{"compound": "HfTaTi2Ge4Si4", "space_group": "C222", "method": "PBE", "remark": "doubtful: it includes the strain energy of another functional's geometry", "ΔE_mix vs. F222 HfTiGe2Si2 and F222 TaTiGe2Si2 [meV per atom]": -5.439}